| Formula | System | Theory | Remark | E_ad (negative values indicate attraction to the surface) [eV] |
|---|---|---|---|---|
| BF3 on am-SiO2 with a surface OH concentration of 4.1×10¹⁴ cm⁻² | coverage 0.69 × 10¹⁴ cm⁻², molecular state | HSE06-D3//r²SCAN+rVV10 | the same calculation in r2SCAN+rVV10 missed its lab check; one small patch, and a learned potential made the glass; the surface is metastable, as it has a lower form; at best metastable, as a reacted form is lower in r2SCAN+rVV10 | -0.72 |